Simulation summary

| compound | symmetry | case | functional | remark | result |
|---|---|---|---|---|---|
| rock-salt MgO | - | H_i–H_i pair, charge +1, spin 1/2, about D2h symmetry, nucleus: Mg with 6 O at 2.03 to 2.14 Å, 2.03 Å from the atom with the most spin, mean of 4 alike | PBEsol on HSE06 geometries | this charge is never the stable one | ²⁵Mg NQCC -3.31 MHz; net unpaired spin inside the atomic Voronoi polyhedron 0.006 electrons |
| bcc Mo(110)/F/bcc Mo(110) junction with 3.6 F atoms per nm² | - | bottom layer named first, in-plane close-packed directions parallel | r²SCAN | an idealized interface | ⟨q_Bader⟩ of interlayer F -0.78 e; smallest distance between an fluorine atom and any molybdenum atom 2.12 angstrom |
| isolated neutral Zr–Hg atom pair | - | lowest-energy state found, ratio of the interatomic potential to the unscreened nuclear repulsion | scalar-relativistic r²SCAN | not checked against measurements; r2SCAN's free Zr atom has a configuration that isn't the lowest in CCSD(T) | screening function of the repulsive pair potential at 1.8 Å 0.000409; screening function of the repulsive pair potential at 2 Å 0.000195; screening function of the repulsive pair potential at 2.2 Å 7.67e-05; screening function of the repulsive pair potential at 2.4 Å 1.38e-05; screening function of the repulsive pair potential at 2.6 Å -1.73e-05; screening function of the repulsive pair potential at 2.8 Å -3.01e-05 |
| cubic Ag | Fm-3m | substitutional Be on the Ag site at the (111) intrinsic stacking fault, with respect to the same site in the bulk | r²SCAN (VASP) | not checked against measurements | E_site at d = 1.2 Å from the fault center (hexagonal layer) -0.005 eV; segregation energy in a cubic-stacked layer 3.6 Å from the fault centre 0.007 eV; segregation energy in a cubic-stacked layer 5.9 Å from the fault centre 0.003 eV; segregation energy in a cubic-stacked layer 10.7 Å from the fault centre 0.000 eV |
| diamond (C) | - | vanadium at a substitutional site | G0W0@r²SCAN + r²SCAN relaxation energies | less sure for a partly filled d or f shell; the host's gap may be too narrow; not converged with the cell's size; not checked against measurements | transition level ε(+/0) measured from the VBM 1.75 eV |
| F⁻ + IrF dissociation channel of isolated IrF2⁻ | - | - | ωB97M-V//ωB97X-D3(BJ) | not checked against measurements | energy change on dissociation at 0 K 4.08 eV |
| formation of the CH2CCl⁺/H⁻ ion pair in electron collisions with free C2H3Cl molecules | - | parent molecule: chloroethylene | PBE0-D3(BJ)//ωB97X-D3(BJ) | not checked against measurements | thermochemical threshold Eth(0 K) 12.05 eV |
| isolated neutral V–Rh atom pair | - | b = 0 trajectory on the lowest electronic state found, as a function of relative translational energy | scalar-relativistic MP2 | not checked against measurements | closest-approach distance at 30 eV 1.207 angstrom; closest-approach distance at 100 eV 1.001 angstrom; closest-approach distance at 300 eV 0.799 angstrom; closest-approach distance at 3000 eV 0.4114 angstrom |
| initially bare monoclinic ZrO2(-111), after adsorbing 5.3 HBr per nm² | - | 1.33 nm² cell | r²SCAN+rVV10 | a rebuilt layer, which a real surface needn't reach | pre-modification mean Bader charge of surface O that becomes bonded to 1 added H -1.30 e; avg. Bader partial charge, surface O carrying 1 added H, after modification -1.33 e; mean d(O–Zr) of intact back bonds, pre-modification, surface O receiving 1 added H 2.134 angstrom; post-modification average O–Zr back-bond distance (unbroken bonds) at surface O sites with 1 added H 2.229 angstrom |
| Au(111)/Cu(111) interface between fcc Au and fcc Cu | - | from bottom to top, interface supercell of 3:4 surface cells, strain no more than 0.1%, close-packed rows 30° off those of the crystal before | PBEsol with spin–orbit coupling + Landauer transport | the same calculation in r2SCAN missed its lab check; an idealized interface | RA 0.262 fΩ m²; average reflection probability R for electrons incident from the lower Au side 8.96 %; average electron reflection coefficient, incident from the top Cu 31.2 %; Landauer conductance per unit area 0.7670 ×10¹⁵ S/m² |
| an isolated pair of neutral Br and Rh atoms | - | lowest electronic state found, relative to the separate atoms | scalar-relativistic ωB97M-V | not checked against measurements; the basis may hold a barely bound electron too tightly | pair interaction energy at an interatomic distance of 0.35 Å 6477.1 eV; pair interaction energy at an interatomic distance of 0.4 Å 4567.3 eV |
| Te_int inside the layer in free-standing GaTe monolayer | - | - | dielectric-dependent range-separated hybrid r²SCAN | the same atoms are lower as another defect; one charge is never the lowest in HSE06 (negative U); such values missed their lab check | transition level ε(0/-) measured from the VBM 2.67 eV; transition level ε(0/-) measured down from the CBM 0.17 eV; charge-state transition energy E(0/-1) on the absolute vacuum scale -3.42 eV; transition level ε(-/2-) measured from the VBM 2.47 eV; transition level ε(-/2-) measured down from the CBM 0.36 eV; charge-state transition energy E(-1/-2) on the absolute vacuum scale -3.62 eV |
| α-cristobalite SiO2(101) surface with 2.4 OSi(CH3)3 and 2.4 OH groups per nm² | - | surface C atom (bonded to 3 H, and to C of the adsorbate; 2.0 Å below the adsorbate-free surface's top heavy atom) beside reacted hexafluorobutadiene (turned into C5H3F6 (with CH3 from the slab, on Si)), at a coverage of 0.61/nm² | r²SCAN ΔSCF on r²SCAN+rVV10 geometries | its lab check passed, but had no case like this; one of several forms of this termination; other products may be lower | C 1s XPS peak position on a binding-energy scale zeroed at the adsorbate-free surface's vacuum level and calibrated with one measured line 289.69 eV |
| diamond-cubic Ge | Fd-3m | Be on Ge's site, at the measured lattice, charge -2, atom: Ge with 1 Be at 2.24 Å and 3 Ge at 2.46 Å, 2.2 Å from the defect | r²SCAN | - | QTAIM atomic charge of Ge in the ground state -0.34 e; defect-induced change in the Bader charge on germanium -0.34 e |
| aqueous cleavage of the Ta-N bond of TaO(OH)2-NHTaO(OH)2 (a cluster model of the oxidised surface of a nitride of Ta) by HO2⁻ (keeping its O-O bond) | - | 3 additional explicit waters, etchant concentration 1 mol/L, via initial coordination of the entering group to the metal | B3LYP-D4/C-PCM | this method missed its lab check; a lower path may exist; the metal has fewer neighbors than in many solids, so may react far more easily than its film; the metal may hold too few waters; ωB97M-V's barriers on metals are below measured ones; forms with a further bridge, which can be much lower, were left out | ΔG at 25 °C from the lower to the upper of the two points defining the ωB97M-V barrier 52.4 kJ/mol |
| amorphous In-Zn oxide (In:Zn = 2:1) | - | metal with the most spin at interstitial H (charge 0; with a neutral H atom or a hole on O) | HSE06 on r²SCAN geometries | a learned potential made the glass; the isotropic part lacks core polarization; such forms are almost never the stable ones; most sites ionize in HSE06 | isotropic ⁶⁷Zn hyperfine coupling (mean over 4 sites where that is Zn) -50.0 MHz; isotropic ⁶⁷Zn hyperfine coupling (lowest of 4 sites where that is Zn) -82.0 MHz; isotropic ⁶⁷Zn hyperfine coupling (highest of 4 sites where that is Zn) -24.0 MHz; scatter (1σ) of the isotropic ⁶⁷Zn hyperfine coupling (over 4 sites where that is Zn) 27 MHz |
| single adatom of Ru on Cu(100) with one quarter of its top-layer sites taken by Sb | - | - | RPBE | the same calculation in r2SCAN+rVV10 missed its lab check on metal adatoms; the adatom is metastable, as it's lower once it enters or rearranges the surface; the added element's arrangement is assumed | adatom adsorption energy, E_ads = E(slab+atom) − E(slab) − E(atom) -2.954 eV |
| the gas-phase reaction SbH2(vinyl) → SbH3 + C2H2 | - | - | transition-state theory on CCSD(T)//PBE0-D3(BJ) | not checked against measurements | log10[k∞(200 °C)/s⁻¹] -19.2; log10[k∞(300 °C)/s⁻¹] -13.4; log10[k∞(400 °C)/s⁻¹] -9.2 |
| hexagonal Os | P63/mmc | migration of the Os vacancy, diffusion of a constituent element | r²SCAN | - | relaxation volume in the lowest-energy state -4.1 Å3; transition-state relaxation volume -0.8 Å3 |
| bulk TiO2 | P42/mnm | etch reaction TiO2(s) + 4 HCOOH(g) → Ti(HCOO)4(g) + 2 H2O(g) | HSE06-D3(BJ)//r²SCAN+rVV10 | only r2SCAN+rVV10 has a lab check's verdict | overall reaction energy per atom removed 1.34 eV |
| SiClOH adsorbed on Ru/Si-terminated CsCl-type RuSi(110) | - | - | rev-vdW-DF2 | - | closest Si(ads)–Ru(surf) contact 2.43 angstrom; shortest Si(adsorbate)–Si(surface) bond length 2.91 angstrom; intra-adsorbate O–H bond length 0.97 angstrom; intra-adsorbate O–Si bond length 1.66 angstrom; intra-adsorbate Si–Cl bond length 2.11 angstrom |
| gas-phase dissociative ionization e⁻ + PhNMe2 → Ph + NMe2⁺ + 2 e⁻ | - | parent molecule: N,N-dimethylaniline | B2GP-PLYP-D3(BJ)//ωB97X-D3(BJ) | this method's mean absolute error is over its lab check's limit; a ground state's spin is unsure; the ion is taken intact, though it has a lower isomer | thermochemical threshold Eth(0 K) 12.80 eV |
| reaction Mo((CH3)3CN)2(NH2)* → Mo((CH3)3CN)2(NH)* + H* on Mo/N-terminated β-Mo2N(001) | - | - | rev-vdW-DF2 | this method puts whole depositions too far uphill; the program warned about an electronic state | ΔE_rxn (species adsorbed separately) -0.07 eV |
| isolated neutral Rb–Xe atom pair | - | b = 0 trajectory on the lowest electronic state found, as a function of relative translational energy | scalar-relativistic MP2 | not checked against measurements | closest-approach distance at 1 eV 2.818 angstrom; closest-approach distance at 3 eV 2.468 angstrom; closest-approach distance at 10 eV 2.069 angstrom; closest-approach distance at 30 eV 1.691 angstrom; closest-approach distance at 100 eV 1.290 angstrom; closest-approach distance at 300 eV 0.972 angstrom |
| CH3N(CH2)CH2CH2N(CH3)CH3 adsorbed on the Ni/Si termination of NiSi(111) | - | - | rev-vdW-DF2 | this method missed its lab check | formation energy (gas-phase references: CH4, NH3, H2) 4.26 eV |
| near-interfacial V_O defect containing 2 added F atoms, a-HfO2 on a-InGaZnO4 | - | 6.3 Å from interface 1 on the amorphous InGaZnO4 side | HSE | one site in one model; a nearby site is lower; a lower state of another sort isn't counted; a lower structure may be missing; not checked against measurements | reaction energy for defect passivation using F2 molecules as source or sink of atoms, Fermi level at the middle of the amorphous InGaZnO4 band gap (exothermic negative) -4.91 eV; energy of the passivation reaction with 2 HF that releases H2 (negative = exothermic), EF at midgap of amorphous InGaZnO4 0.90 eV |
| gas-phase dissociative electron attachment e⁻ + AuCl(CNMe) → AuCl⁻ + CNMe | - | CNMe: methyl isocyanide | r²SCAN-D4//ωB97X-D3(BJ) | not checked against measurements | thermochemical threshold Eth(0 K) 0.87 eV |
| amorphous In-Ga-Zn oxide (In:Ga:Zn = 1:1:4) | - | O atom (bonded to 1 In and 3 Zn; 2.87 Å from the defect) at interstitial H (charge -1; as a hydroxyl; nearest metals In at 2.5 Å, Zn at 2.7 Å, Zn at 2.7 Å, Zn at 2.7 Å and Zn at 2.7 Å) | LAK on r²SCAN geometries | such values missed their lab check; a learned potential made the glass; metals trap two of the electrons, and in HSE06 such forms are almost never as stable as charge +1; includes a lasting rearrangement of the glass | ¹⁷O quadrupole coupling C_Q (eQV_zz/h) -3.33 MHz |
| hexagonal Zr | P63/mmc | migration of the N interstitial, approximately isotropic, value for the fastest direction, NH3 and H2 at 1 bar each, hypothetical dilute solid solution with no compound phases | r²SCAN+rVV10 + harmonic transition-state theory on rescaled r²SCAN geometries and vibrations | the same calculation in r2SCAN missed its lab check on diffusivities; beyond the dilute limit, so only a formal value | log₁₀ of the permeability Φ (atoms m⁻¹ s⁻¹) at 100 °C 39.1; log₁₀ of the permeability Φ (atoms m⁻¹ s⁻¹) at 400 °C 32.4; log₁₀ of the permeability Φ (atoms m⁻¹ s⁻¹) at 800 °C 29.5 |
| ligand-exchange pathway from Ta(CH3)3Cl2 + Si2H6 to TaH(CH3)2Cl2 + CH3SiH2SiH3 in the gas phase | - | - | PBE0-D3(BJ)//ωB97X-D3(BJ) | not checked against measurements | 298 K activation enthalpy for the singlet channel measured from the separated-reactant asymptote 99.8 kJ/mol |
| amorphous In-Ga-Zn oxide (In:Ga:Zn = 4:1:1) | - | O atom (bonded to 2 In and 2 Zn; 2.85 Å from the defect) at an O vacancy holding one H (charge -1; as H on metal; the missing O was bonded to 3 In and 1 Zn; nearest metals Ga at 1.7 Å, In at 1.7 Å, In at 2.5 Å, In at 2.9 Å and Zn at 3.2 Å) | HSE06 on r²SCAN geometries | such values missed their lab check; a learned potential made the glass; metals trap two of the electrons, and in HSE06 such forms are almost never as stable as charge +1 | ¹⁷O quadrupole coupling C_Q (eQV_zz/h) 2.00 MHz |
| tetragonal BaTiO3 | P4mm | tetragonal perovskite structure, in shear on (010) along [001], other stresses relaxed | r²SCAN | in r2SCAN the structure is unstable, or nearly so, even before it's strained; on a k-mesh that may miss the band edges | calculated band gap at 10.5% shear strain 2.67 eV; calculated band gap at 12.2% shear strain 2.66 eV; calculated band gap at 14% shear strain 2.66 eV; calculated band gap at 14.8% shear strain 2.66 eV; calculated band gap at 15.8% shear strain 2.67 eV; calculated band gap at 17.5% shear strain 2.69 eV |